{"compound": "alpha-quartz silicon dioxide", "space_group": "#154", "system": "N(O)–S(O) complex, most stable geometry for each charge state", "method": "HSE06", "remark": "its two charges lie on unlike sites or axes; not checked against measurements", "transition level above valence band (+1/0) [eV]": 2.96, "pressure coefficient of the transition level's height above the valence band (+1/0) [meV/GPa]": 205, "pressure coefficient of the transition level's depth below the conduction band (+1/0) [meV/GPa]": -100}
{"compound": "clean monoclinic HfO2(001) surface", "system": "surface Hf atom (bonded to 6 O, and to O of the adsorbate; 1.1 Å below the adsorbate-free surface's top heavy atom) beside reacted HCOOH (split into CHO2 (on Hf) and H (on O)), adsorbed at a surface density of 0.95 × 10¹⁴ per cm²", "method": "PBEsol ΔSCF on r2SCAN+rVV10 geometries", "remark": "its lab check passed, but had no case like this; the surface is metastable, as it has a lower form; other products may be lower; less sure for a transition metal in a compound", "core-level Hf 4f7/2 binding-energy shift (relative to the substrate's own line) [eV]": 0.31}